Computed values

We ran r²SCAN+rVV10 on one Ne atom in amorphous phase of Y<sub>2</sub>Si<sub>2</sub>O<sub>7</sub> (static structure, most stable location in one simulation box, center-to-nearest-atom distance in undisturbed glass: 2.5 Å, shortest contact: Ne···O 2.59 Å) (remark: a learned potential made the glass) and found that its Ne Bader charge is -0.03 e, its maximum host-atom displacement is 0.09 Å and its glass deformation energy E<sub>def</sub> is 0.03 eV.